{"formula": "Ni₅PtB₆", "sg": "Cm, #8", "xc": "r2SCAN", "density of states within about 0.4 eV of the Fermi level [states/eV per atom]": 0.273}
{"formula": "MgCu2O3", "sg": "Pmmn", "xc": "AM05+U", "remark": "doubtful: a missing or small moment may come from starting with too little spin, or none", "density of states within about 0.4 eV of the Fermi level [states/eV per atom]": 0.328}
{"formula": "Ti₃WN₂", "sg": "Imma, #74", "xc": "r²SCAN+SOC", "density of states within about 0.4 eV of the Fermi level [states/eV per atom]": 0.599}
{"formula": "TaSnSe₄", "sg": "P2/m, #10", "xc": "r²SCAN+D3(BJ)", "density of states within about 0.4 eV of the Fermi level [states/eV per atom]": 0.330}
{"formula": "Sc₄Hf₂AlInC₂", "sg": "I4/mmm, #139", "xc": "rSCAN", "density of states within about 0.4 eV of the Fermi level [states/eV per atom]": 0.385}
{"formula": "CaZn₅Te₆", "sg": "P3̄1m, #162", "xc": "PBEsol", "density of states within about 0.4 eV of the Fermi level [states/eV per atom]": 0.335}
{"formula": "Y₃Ni₂O₆", "sg": "I4/mmm, #139", "xc": "PBEsol", "density of states within about 0.4 eV of the Fermi level [states/eV per atom]": 0.319}
{"formula": "CuPSe", "sg": "Pnma, #62", "xc": "HSE12s", "density of states within about 0.4 eV of the Fermi level [states/eV per atom]": 0.089}
{"formula": "CoNiMn₂", "sg": "P4/mmm, #123", "xc": "PBEsol", "density of states within about 0.4 eV of the Fermi level [states/eV per atom]": 0.819, "spin polarisation near the Fermi level [%]": 32.20, "highest zone-centre vibration of the computed cell [cm⁻¹]": 307.9, "largest spin moment on one atom [μB]": 3.171, "energy of mixing from NiMn and CoMn in the Pm-3m structure [meV/atom]": 8.022}
{"formula": "TaNb2N3", "sg": "P31m", "case": "on the lattice of TaW2N3", "xc": "r2SCAN", "density of states within about 0.4 eV of the Fermi level [states/eV per atom]": 0.298}
{"formula": "SrCaPtAg", "sg": "C2", "xc": "AM05", "density of states within about 0.4 eV of the Fermi level [states/eV per atom]": 0.420}
{"formula": "Tl2PBi", "sg": "I-42d", "xc": "TASK", "density of states within about 0.4 eV of the Fermi level [states/eV per atom]": 0.109}
{"formula": "YAuAgGa", "sg": "Imm2, #44", "xc": "r²SCAN+SOC", "density of states within about 0.4 eV of the Fermi level [states/eV per atom]": 0.336}
{"formula": "Hf₃NiIr₂Cu₃Al₃", "sg": "Imm2, #44", "xc": "r2SCAN", "density of states within about 0.4 eV of the Fermi level [states/eV per atom]": 0.475, "highest zone-centre vibration of the computed cell [cm⁻¹]": 307.5, "energy of mixing from HfIrCuAl and HfNiCuAl in the F-43m structure [meV/atom]": 2.935}
{"formula": "LaZn₂", "sg": "P6/mmm, #191", "xc": "HISS", "density of states within about 0.4 eV of the Fermi level [states/eV per atom]": 0.757, "highest zone-centre vibration of the computed cell [cm⁻¹]": 173.7}
{"formula": "TiSn₃Se₈", "sg": "P2/m, #10", "xc": "LDA (VWN)", "density of states within about 0.4 eV of the Fermi level [states/eV per atom]": 0.327}
{"formula": "Ir₂ZnGa", "sg": "I4/mmm, #139", "xc": "HSE06", "density of states within about 0.4 eV of the Fermi level [states/eV per atom]": 0.194}
{"formula": "ordered Sr₅Mg₀.₅Cd₀.₅", "sg": "I4/mmm, #139", "case": "lattice fixed to that of Ca₁₀MgCd", "xc": "PBEsol+U+SOC", "density of states within about 0.4 eV of the Fermi level [states/eV per atom]": 1.155}
{"formula": "SrHg2", "sg": "Cmmm", "xc": "optB88-vdW", "remark": "doubtful: the cell's symmetry or starting geometry may have kept it from a lower structure", "density of states within about 0.4 eV of the Fermi level [states/eV per atom]": 0.601}
{"formula": "ZrNbGa4", "sg": "F-43m", "xc": "LDA", "density of states within about 0.4 eV of the Fermi level [states/eV per atom]": 0.340}
{"formula": "MoS₂", "sg": "R3̄m, #166", "xc": "r²SCAN+rVV10", "density of states within about 0.4 eV of the Fermi level [states/eV per atom]": 0.439, "highest zone-centre vibration of the computed cell [cm⁻¹]": 405.0}
{"formula": "Nb3WAl2", "sg": "P4/mmm", "xc": "WC", "density of states within about 0.4 eV of the Fermi level [states/eV per atom]": 0.764}
{"formula": "Ti₆HfNb₂In₃", "sg": "Cmmm, #65", "case": "-1.2% isotropic strain within the (001) plane", "xc": "HSE06", "density of states within about 0.4 eV of the Fermi level [states/eV per atom]": 0.742, "energy relative to the unstrained cell [meV/atom]": 2.833, "mean in-plane stress, positive in tension [GPa]": -1.974}
{"formula": "W4AlC", "sg": "I422", "xc": "HSE06", "density of states within about 0.4 eV of the Fermi level [states/eV per atom]": 0.429, "highest zone-centre vibration of the computed cell [cm⁻¹]": 539.2}
{"formula": "TiMoCN", "sg": "P31m, #157", "xc": "TASK", "density of states within about 0.4 eV of the Fermi level [states/eV per atom]": 0.421}
{"formula": "FrRbSe3S", "sg": "Cm", "xc": "r2SCAN", "remark": "doubtful: it relaxed to a cell whose proportions differ from the given one's by over 8%", "density of states within about 0.4 eV of the Fermi level [states/eV per atom]": 0.527, "highest zone-centre vibration of the computed cell [cm⁻¹]": 411.0}
{"formula": "ordered ZrS₁.₂₅Te₀.₇₅", "sg": "P3m1, #156", "xc": "BEEF-vdW", "density of states within about 0.4 eV of the Fermi level [states/eV per atom]": 0.364}
{"formula": "AlB₂N₂P", "sg": "P3m1, #156", "xc": "r²SCAN+D3(BJ)-ATM", "density of states within about 0.4 eV of the Fermi level [states/eV per atom]": 0.059}
{"formula": "Ca4Cu4SbAs3", "sg": "I4mm", "xc": "r²SCAN+D4", "density of states within about 0.4 eV of the Fermi level [states/eV per atom]": 0.085}
{"formula": "C₅Bi₄", "sg": "R3c, #161", "xc": "rVV10", "density of states within about 0.4 eV of the Fermi level [states/eV per atom]": 0.346, "shear modulus (Hill average) [GPa]": 11.74, "Young's modulus (Hill average) [GPa]": 32.32, "elastic constant C11 [GPa]": 70.97, "elastic constant C12 [GPa]": 51.37, "elastic constant C13 [GPa]": 37.68}
{"formula": "Sn₅PbC₄Ge₂", "sg": "P1, #1", "xc": "rev-vdW-DF2", "density of states within about 0.4 eV of the Fermi level [states/eV per atom]": 0.107}
{"formula": "Nb₄PdIn", "sg": "P2/m, #10", "xc": "HSE06", "density of states within about 0.4 eV of the Fermi level [states/eV per atom]": 0.479}